First-principles data

r²SCAN gives an In atom (with a share of the trapped electrons; neighbours O at 2.09, 2.30 and 2.31 Å; nearest metal Zn at 2.66 Å; 1.48 Å from the defect) at an O vacancy (charge 0; the missing O was bonded to 2 In and 2 Zn; nearest metals In at 1.5 Å, Zn at 1.9 Å, In at 2.6 Å, Zn at 3.0 Å and Zn at 3.0 Å) in a-InZnO (In:Zn = 1:2) (remark: such values missed their lab check, which had only other elements; a learned potential made the glass) a ¹¹⁵In quadrupolar coupling constant C_Q of -459 MHz and a quadrupolar asymmetry of 0.80.
r2SCAN+rVV10//rev-vdW-DF2 predicts that NH3_ads + Cl_ads → NH2_ads + HCl_ads on the Si termination of hexagonal MoSi2(10-11) (remark: the same calculation in rev-vdW-DF2 missed its lab check; the barrier may be too low, as DFT didn't follow the whole path) has an E_a relative to separately adsorbed reactants of 1.59 eV.
vdW-DF2 predicts that atomically adsorbed hydrogen on bare β-Mo2N(001) (at an adsorbate coverage of 0.69 per square nanometre) (remark: the same calculation in r2SCAN+rVV10 missed its lab check; the surface is metastable, as it has a lower form) has an adsorption energy (negative if bound) of -2.57 eV and an adsorption energy per half H2 molecule consumed, free H2 as reference of -0.12 eV.
transition-state theory on r2SCAN+rVV10 gives the reaction MoOCl4 → MoOCl3* + Cl* at a full inhibitor layer of butanal (bound by butanal → C4H7O* + ½ H2; 5.9 per nm²) on bare Mo(110) (1.54 nm² cell, gas at 10 Pa) (remark: not checked against measurements; an unconfirmed saddle; each molecule is taken to wait as the bound ion; the adsorbed precursor is ionized, so this holds only at about one per cell; the inhibitors move aside, over an unknown barrier; with estimated vibrations) a log10 of the prefactor of the reaction from the adsorbed state in s⁻¹ at 400 °C of 12.2 and a log10 of the first-order rate constant for reaction of the adsorbed species, in s⁻¹, at 400 °C of -2.6.
r²SCAN predicts that an O atom (bonded to 2 In and 1 Zn; to 3 In without the defect; 2.83 Å from the defect) at an O vacancy holding two H (charge 0; as two H on metals; the missing O was bonded to 4 In; nearest metals In at 1.9 Å, In at 2.4 Å, In at 2.6 Å, In at 3.5 Å and In at 3.6 Å) in amorphous mixed oxide of indium, gallium and zinc in the atomic proportions 2:1:1 (remark: such values missed their lab check; a learned potential made the glass; includes a lasting rearrangement of the glass) has a nuclear quadrupole coupling constant C_Q of ¹⁷O of 4.15 MHz and a quadrupolar asymmetry of 0.80.
BEEF-vdW on rescaled rev-vdW-DF2 geometries predicts that Al/Ni-terminated NiAl(110) with one Al atom 2.1 Å below the surface replaced by B (remark: the same calculation in rev-vdW-DF2 missed its lab check on pure metals) has a substitution energy of B for Al (B referenced to gas-phase BH3 minus 3/2 H2, Al to solid Al) of 1.07 eV and a seg. energy (ref. like site at depth 4.2 Å, negative favors this site) of -0.24 eV.
ωB97X-D3(BJ) predicts that gaseous AsCl2Br⁺ (doublet, cation of: bromodichloroarsine) has a distance from the arsenic centre to a ligand chlorine atom of 2.075 angstrom, a d(As–Br) of 2.228 angstrom, a θ(Br–As–Cl) of 110 degrees and an angle Cl-As-Cl of 108 degrees.
optB88-vdW on rev-vdW-DF2 geometries gives an ordered monolayer of the phosphonic acid C12H27O3P (R-PO(OH)2 → RPO3H* + H*, R = dodecyl, H* on a surface anion) on bare α-Al2O3(0001) (5.11 molecules per nm², 1 per cell) (remark: this kind of calculation missed its lab check; such changes were mostly too negative; protons moved, so the layer isn't quite the equation's product; includes a rearrangement of the surface) a work function shift relative to the uncoated surface, from the vacuum potential step in the absence of band bending of -0.18 eV.
transition-state theory on optB88-vdW//r2SCAN+rVV10 predicts that the reaction Hf(NEtMe)4 → C12H31HfN4* + H* (by C-H scission; Hf(NEtMe)4 = tetrakis(ethylmethylamido)hafnium) at a full inhibitor layer of pyridine (bound by pyridine → C5H4N* + ½ H2; 4.7 per nm²), less one molecule per cell, on pristine Cu(111) (1.48 nm² supercell, gas pressure 10 Pa) (remark: not checked against measurements; with estimated vibrations) has an Arrhenius activation energy for reaction from the adsorbed state (250 °C) of 1.84 eV, a log10 of the first-order rate constant for reaction of the adsorbed species, in s⁻¹, at 250 °C of -5.3, a decadic logarithm of the reverse reaction rate constant, k in s⁻¹, at 250 °C of 8.2 and a log10 of the reactive sticking coefficient at 250 °C of -14.2.
r2SCAN-D4//PBE0-D3(BJ) predicts that the gas-phase reaction AlMe2(StBu) → AlMe2 + StBu (remark: not checked against measurements) has a bond dissociation enthalpy (BDE) at 298 K of 371.3 kJ mol⁻¹.
PBE0-D3(BJ) predicts that the gas-phase reaction V(OiPr)4 + H2O → V(OH)(OiPr)3 + iPrOH (remark: not checked against measurements) has a ΔrH(298 K) of 17.1 kJ mol⁻¹ and a ΔS(298 K, 1 bar) for the reaction of 38 J/(mol K).
r²SCAN predicts that Zr(Si)–F(O) in quartz (SiO2) in P3221, No. 154 (defect charge of +1) (remark: such values missed their lab check) has an initial-state shift in O 1s core-electron binding energy (ΔCEBE) from its perfect-crystal value, for a single atom 3.4 Å from the defect center of 0.64 eV, an initial-state O 1s ΔBE referenced to the defect-free host (1 atom, distance to defect center 3.7 Å, algebraic minimum over 2 nonequivalent sites at that distance) of 0.64 eV, an initial-state O 1s core-level shift (CLS, binding-energy scale) from pristine bulk for one atom in the shell 3.7 Å from the defect center, higher in value of the shell's 2 site classes of 2.23 eV, an initial-state shift in O 1s core-electron binding energy (ΔCEBE) from its perfect-crystal value, for a single atom 3.8 Å from the defect center of 1.31 eV, an initial-state shift in O 1s core-electron binding energy (ΔCEBE) from its perfect-crystal value, for a single atom 3.9 Å from the defect center of 2.06 eV and an initial-state O 1s ΔBE referenced to the defect-free host (1 atom, distance to defect center 4.2 Å, algebraic minimum over 2 nonequivalent sites at that distance) of 0.46 eV.